Computed values

| Crystal | System | Theory | Remark | Result |
|---|---|---|---|---|
| W substituting for Ni at the (101) twin boundary in MnP-type NiSi | one solute atom per 1.01 nm² | DFT (PBEsol) | not checked against measurements | segregation energy at the most stable site, relative to a substitutional site in bulk NiSi (negative = favorable segregation) -0.29 eV |
| Al on the Ni site at the Pnma NiSi(010)/bilayer graphene coincidence interface | substituting for Ni 1.1 Å from the interface plane, one solute atom per 1.13 nm², matched at 4:21 surface cells, rotated by 12.6°, graphene strained by 2.4% and 1% | r2SCAN+rVV10 | not checked against measurements; an idealized interface, with no sites tried inside the graphene | E_seg relative to a substitutional site in bulk NiSi (negative if bound) -1.44 eV |